Relaxed structures from a DFT study of these cases:
- RuO4 adsorbed on a full inhibitor layer of 2,2,6,6-tetramethyl-3,5-heptanedione (enol) (bound by Hthd → C11H19O2* + ½ H2; 1.7 per nm²) on bare TiN(100)
- the reaction RuO4 → RuO3* + O* at a full inhibitor layer of 2,2,6,6-tetramethyl-3,5-heptanedione (enol) (bound by Hthd → C11H19O2* + ½ H2; 1.7 per nm²) on bare TiN(100)
- the reaction RuO4 → RuO3* + O* at a full inhibitor layer of 2,2,6,6-tetramethyl-3,5-heptanedione (enol) (bound by Hthd → C11H19O2* + ½ H2; 1.7 per nm²), less one molecule per cell, on bare TiN(100)

They can include metastable forms and reference structures, such as a clean host or a free molecule. Learned potentials proposed many of the starting structures, and made any amorphous part.

A slab (C22H38N80O8RuTi80), relaxed in r2SCAN+rVV10 with the first 80 atoms held:
229
Lattice="13.3585 0 0 0 13.3585 0 0 0 25" pbc="T T F"
N 0 0 6
N 6.679 0 6
Ti 4.676 0.668 6
Ti 11.355 0.668 6
N 2.672 1.336 6
N 9.351 1.336 6
Ti 0.668 2.004 6
Ti 7.347 2.004 6
N 5.343 2.672 6
N 12.023 2.672 6
Ti 3.34 3.34 6
Ti 10.019 3.34 6
N 1.336 4.008 6
N 8.015 4.008 6
Ti 6.011 4.676 6
Ti 12.691 4.676 6
N 4.008 5.343 6
N 10.687 5.343 6
Ti 2.004 6.011 6
Ti 8.683 6.011 6
N 0 6.679 6
N 6.679 6.679 6
Ti 4.676 7.347 6
Ti 11.355 7.347 6
N 2.672 8.015 6
N 9.351 8.015 6
Ti 0.668 8.683 6
Ti 7.347 8.683 6
N 5.343 9.351 6
N 12.023 9.351 6
Ti 3.34 10.019 6
Ti 10.019 10.019 6
N 1.336 10.687 6
N 8.015 10.687 6
Ti 6.011 11.355 6
Ti 12.691 11.355 6
N 4.008 12.023 6
N 10.687 12.023 6
Ti 2.004 12.691 6
Ti 8.683 12.691 6
Ti 0 0 8.112
Ti 6.679 0 8.112
N 4.676 0.668 8.112
N 11.355 0.668 8.112
Ti 2.672 1.336 8.112
Ti 9.351 1.336 8.112
N 0.668 2.004 8.112
N 7.347 2.004 8.112
Ti 5.343 2.672 8.112
Ti 12.023 2.672 8.112
N 3.34 3.34 8.112
N 10.019 3.34 8.112
Ti 1.336 4.008 8.112
Ti 8.015 4.008 8.112
N 6.011 4.676 8.112
N 12.691 4.676 8.112
Ti 4.008 5.343 8.112
Ti 10.687 5.343 8.112
N 2.004 6.011 8.112
N 8.683 6.011 8.112
Ti 0 6.679 8.112
Ti 6.679 6.679 8.112
N 4.676 7.347 8.112
N 11.355 7.347 8.112
Ti 2.672 8.015 8.112
Ti 9.351 8.015 8.112
N 0.668 8.683 8.112
N 7.347 8.683 8.112
Ti 5.343 9.351 8.112
Ti 12.023 9.351 8.112
N 3.34 10.019 8.112
N 10.019 10.019 8.112
Ti 1.336 10.687 8.112
Ti 8.015 10.687 8.112
N 6.011 11.355 8.112
N 12.691 11.355 8.112
Ti 4.008 12.023 8.112
Ti 10.687 12.023 8.112
N 2.004 12.691 8.112
N 8.683 12.691 8.112
N 6.684 0.007 10.236
Ti 4.689 0.69 10.215
Ti 11.387 0.679 10.224
N 2.67 1.347 10.244
N 9.348 1.339 10.248
Ti 0.642 1.997 10.226
Ti 7.31 2.039 10.218
N 5.342 2.674 10.238
Ti 10.036 3.327 10.219
Ti 3.39 3.361 10.221
N 1.344 4.001 10.249
Ti 12.69 4.678 10.238
N 4.001 5.345 10.231
N 10.679 5.347 10.25
Ti 2.014 6.012 10.225
Ti 8.64 6.006 10.222
N 6.681 6.678 10.236
Ti 4.708 7.298 10.214
Ti 11.38 7.352 10.224
N 2.676 8.014 10.246
N 9.354 8.007 10.239
Ti 0.632 8.67 10.221
Ti 7.334 8.661 10.214
N 5.339 9.343 10.239
Ti 3.339 10.017 10.227
Ti 10.04 10.01 10.215
N 1.335 10.68 10.238
N 8.02 10.68 10.239
Ti 6.013 11.358 10.216
Ti 12.693 11.354 10.239
N 4.005 12.03 10.237
N 10.69 12.027 10.24
Ti 1.987 12.694 10.211
Ti 8.688 12.697 10.228
N 12.023 2.677 10.268
N 8.007 4.012 10.282
Ti 5.986 4.685 10.276
N 0.007 6.671 10.269
N 12.022 9.353 10.265
N 0.002 13.354 10.263
Ti 2.674 1.329 12.221
Ti 9.35 1.326 12.237
Ti 1.319 4.009 12.235
Ti 10.704 5.337 12.236
Ti 2.675 8.029 12.224
Ti 9.356 8.022 12.22
Ti 5.342 9.364 12.225
Ti 1.337 10.689 12.23
Ti 8.013 10.704 12.223
Ti 4.013 12.006 12.222
Ti 10.69 12.018 12.233
Ti 6.686 13.345 12.226
N 11.337 0.649 12.318
N 0.695 2.014 12.317
N 7.366 1.984 12.327
N 3.317 3.314 12.317
N 9.997 3.345 12.348
Ti 8.03 4.009 12.348
N 5.971 4.689 12.306
N 2.021 6.01 12.329
N 8.709 6.018 12.329
N 11.334 7.334 12.316
N 4.669 7.383 12.311
N 0.691 8.697 12.318
N 10 10.025 12.333
N 12.692 11.352 12.348
N 2.028 12.681 12.325
Ti 0.009 -0.001 12.423
N 4.672 0.651 12.355
Ti 12.026 2.656 12.431
N 12.693 4.673 12.354
Ti 13.356 6.692 12.432
N 7.353 8.702 12.351
Ti 12.025 9.346 12.427
N 3.343 10.016 12.388
N 6.014 11.355 12.386
N 8.686 12.69 12.387
Ti 3.993 5.346 12.638
Ti 5.352 2.602 12.701
Ti 6.725 6.734 12.696
O 4.291 5.248 14.345
O 0.1 0.089 14.362
O 12.005 2.492 14.374
O 5.442 2.72 14.425
Ru 6.26 4.611 14.417
O 6.712 6.621 14.421
O 0.045 6.798 14.366
O 11.964 9.216 14.376
H 9.361 2.152 14.731
H 2.742 0.118 14.767
H 10.481 4.381 14.822
H 1.648 4.921 14.751
H 9.228 9.012 14.755
H 10.471 11.145 14.768
H 1.368 11.397 14.834
H 2.666 7.108 15.29
C 0.201 0.352 15.602
C 11.877 2.182 15.6
O 7.407 4.263 15.637
C 0.027 6.979 15.623
C 11.779 8.889 15.591
H 0.328 4.223 15.725
C 2.632 0.26 15.846
C 9.475 2.016 15.814
C 1.257 4.796 15.764
C 9.347 8.913 15.84
C 10.558 4.294 15.91
C 10.591 11.087 15.854
C 1.316 11.488 15.923
H 9.595 0.951 16.032
H 2.659 1.33 16.062
H 9.346 7.852 16.094
H 11.5 11.63 16.125
C 12.727 1.27 16.248
H 11.423 4.875 16.24
C 12.526 7.899 16.243
H 8.556 2.39 16.266
C 10.693 2.821 16.314
H 2.003 4.229 16.322
H 9.649 4.718 16.335
C 2.36 6.976 16.331
H 8.473 9.376 16.306
C 10.637 9.621 16.301
H 0.413 10.973 16.259
H 9.739 11.59 16.317
C 1.321 12.966 16.331
H 3.49 13.152 16.335
C 1.049 6.168 16.417
H 2.181 10.977 16.351
H 3.168 6.432 16.825
H 2.245 7.955 16.802
H 12.717 1.265 17.326
H 12.432 7.836 17.315
C 10.765 2.717 17.836
C 10.729 9.559 17.825
C 0.663 5.983 17.885
C 1.233 13.077 17.851
H 13.05 5.493 17.986
H 1.323 0.753 18.186
H 10.756 1.679 18.174
H 11.662 3.202 18.229
H 10.631 8.538 18.198
H 11.674 9.973 18.185
H 0.292 12.669 18.228
H 9.894 3.213 18.268
H 9.917 10.145 18.26
H 2.05 12.511 18.304
H 1.41 5.356 18.375
H 0.63 6.932 18.422

A slab (C22H38N80O8RuTi80), relaxed in r2SCAN+rVV10 with the first 80 atoms held:
229
Lattice="13.3585 0 0 0 13.3585 0 0 0 25" pbc="T T F"
N 0 0 6
N 6.679 0 6
Ti 4.676 0.668 6
Ti 11.355 0.668 6
N 2.672 1.336 6
N 9.351 1.336 6
Ti 0.668 2.004 6
Ti 7.347 2.004 6
N 5.343 2.672 6
N 12.023 2.672 6
Ti 3.34 3.34 6
Ti 10.019 3.34 6
N 1.336 4.008 6
N 8.015 4.008 6
Ti 6.011 4.676 6
Ti 12.691 4.676 6
N 4.008 5.343 6
N 10.687 5.343 6
Ti 2.004 6.011 6
Ti 8.683 6.011 6
N 0 6.679 6
N 6.679 6.679 6
Ti 4.676 7.347 6
Ti 11.355 7.347 6
N 2.672 8.015 6
N 9.351 8.015 6
Ti 0.668 8.683 6
Ti 7.347 8.683 6
N 5.343 9.351 6
N 12.023 9.351 6
Ti 3.34 10.019 6
Ti 10.019 10.019 6
N 1.336 10.687 6
N 8.015 10.687 6
Ti 6.011 11.355 6
Ti 12.691 11.355 6
N 4.008 12.023 6
N 10.687 12.023 6
Ti 2.004 12.691 6
Ti 8.683 12.691 6
Ti 0 0 8.112
Ti 6.679 0 8.112
N 4.676 0.668 8.112
N 11.355 0.668 8.112
Ti 2.672 1.336 8.112
Ti 9.351 1.336 8.112
N 0.668 2.004 8.112
N 7.347 2.004 8.112
Ti 5.343 2.672 8.112
Ti 12.023 2.672 8.112
N 3.34 3.34 8.112
N 10.019 3.34 8.112
Ti 1.336 4.008 8.112
Ti 8.015 4.008 8.112
N 6.011 4.676 8.112
N 12.691 4.676 8.112
Ti 4.008 5.343 8.112
Ti 10.687 5.343 8.112
N 2.004 6.011 8.112
N 8.683 6.011 8.112
Ti 0 6.679 8.112
Ti 6.679 6.679 8.112
N 4.676 7.347 8.112
N 11.355 7.347 8.112
Ti 2.672 8.015 8.112
Ti 9.351 8.015 8.112
N 0.668 8.683 8.112
N 7.347 8.683 8.112
Ti 5.343 9.351 8.112
Ti 12.023 9.351 8.112
N 3.34 10.019 8.112
N 10.019 10.019 8.112
Ti 1.336 10.687 8.112
Ti 8.015 10.687 8.112
N 6.011 11.355 8.112
N 12.691 11.355 8.112
Ti 4.008 12.023 8.112
Ti 10.687 12.023 8.112
N 2.004 12.691 8.112
N 8.683 12.691 8.112
N 6.684 0.012 10.24
Ti 4.689 0.69 10.218
Ti 11.39 0.681 10.222
N 2.671 1.349 10.243
N 9.347 1.337 10.247
Ti 0.644 1.998 10.223
Ti 7.316 2.063 10.216
N 5.342 2.675 10.233
Ti 10.014 3.337 10.225
Ti 3.394 3.37 10.222
N 8.016 4.008 10.233
Ti 12.691 4.677 10.238
N 4.007 5.343 10.233
Ti 2.009 6.015 10.226
Ti 8.63 5.98 10.223
N 6.68 6.676 10.234
Ti 4.707 7.288 10.217
Ti 11.379 7.353 10.224
N 2.676 8.014 10.247
N 9.352 8.002 10.244
Ti 0.633 8.67 10.222
Ti 7.334 8.661 10.218
N 5.339 9.339 10.241
Ti 3.339 10.017 10.226
Ti 10.038 10.014 10.212
N 1.334 10.681 10.238
N 8.018 10.679 10.238
Ti 6.011 11.355 10.215
Ti 12.691 11.356 10.236
N 4.005 12.031 10.238
N 10.688 12.029 10.237
Ti 1.984 12.696 10.212
Ti 8.683 12.692 10.226
N 12.018 2.68 10.272
N 1.344 4.003 10.25
Ti 6.012 4.675 10.318
N 10.679 5.348 10.251
N 0.005 6.672 10.274
N 12.021 9.354 10.261
N 0.002 13.357 10.263
Ti 2.665 1.327 12.219
Ti 9.351 1.318 12.225
Ti 1.314 4.008 12.232
Ti 10.709 5.343 12.234
Ti 2.673 8.033 12.226
Ti 9.359 8.024 12.219
Ti 5.336 9.37 12.226
Ti 1.335 10.692 12.229
Ti 8.012 10.702 12.222
Ti 4.011 12.007 12.222
Ti 10.687 12.018 12.23
Ti 6.686 13.339 12.226
N 11.335 0.652 12.32
N 0.692 2.015 12.318
N 7.362 1.969 12.314
N 3.31 3.318 12.316
N 10.011 3.338 12.33
N 6.012 4.678 12.306
N 2.012 6.013 12.333
N 8.713 6.032 12.317
N 11.331 7.337 12.319
N 4.661 7.381 12.318
N 0.687 8.7 12.319
N 9.996 10.026 12.327
N 12.691 11.356 12.341
N 2.026 12.684 12.329
Ti 0.001 0.001 12.419
N 4.671 0.653 12.357
Ti 12.027 2.655 12.444
N 12.691 4.677 12.358
Ti 13.353 6.699 12.449
N 7.351 8.697 12.36
Ti 12.021 9.352 12.414
N 3.34 10.018 12.387
N 6.011 11.355 12.386
N 8.682 12.692 12.386
Ti 5.325 2.612 12.703
Ti 8.063 3.992 12.682
Ti 3.961 5.354 12.681
Ti 6.7 6.742 12.702
Ru 6.013 4.658 14.288
O 0.076 0.099 14.365
O 11.989 2.528 14.388
O 5.365 2.72 14.441
O 7.952 4.026 14.422
O 4.078 5.301 14.419
O 6.657 6.605 14.435
O 0.031 6.849 14.394
O 11.937 9.271 14.357
H 10.473 11.228 14.71
H 2.803 0.191 14.768
H 10.395 4.396 14.832
H 1.45 11.468 14.754
H 1.565 4.973 14.854
H 9.217 9.117 14.853
H 2.677 7.23 15.143
H 9.36 2.18 15.34
C 0.249 0.398 15.589
C 12.01 2.317 15.64
C 0.061 7.108 15.638
C 11.797 9.003 15.591
C 10.651 11.228 15.79
C 1.364 11.521 15.843
C 2.679 0.292 15.851
C 10.768 4.488 15.853
C 1.333 4.959 15.92
H 11.688 5.077 15.852
C 9.376 9.08 15.936
H 11.582 11.766 15.982
H 2.707 1.354 16.105
H 0.441 4.35 16.085
H 0.449 10.998 16.134
C 12.865 1.382 16.248
C 2.421 7.21 16.204
H 9.372 8.034 16.247
C 12.569 8.043 16.251
C 10.694 9.786 16.309
H 2.214 10.992 16.279
H 9.833 11.774 16.266
C 1.365 12.984 16.3
H 3.533 13.163 16.329
C 9.688 2.281 16.377
H 2.18 4.488 16.421
H 10.005 5.025 16.419
C 1.14 6.386 16.443
H 8.53 9.582 16.412
C 10.99 3.101 16.465
H 2.294 8.231 16.572
H 3.267 6.745 16.714
H 9.825 1.291 16.817
H 8.885 2.801 16.905
H 12.949 1.426 17.32
H 12.523 8.028 17.327
C 10.852 9.798 17.828
C 1.264 13.037 17.824
C 11.392 3.246 17.934
C 0.848 6.343 17.943
H 12.378 3.704 18.039
H 11.815 10.22 18.125
H 1.39 0.694 18.204
H 13.236 5.886 18.151
H 0.304 12.651 18.174
H 10.766 8.797 18.254
H 10.065 10.411 18.27
H 2.054 12.423 18.26
H 10.666 3.885 18.441
H 1.616 5.747 18.44
H 0.864 7.338 18.392
H 11.4 2.286 18.453
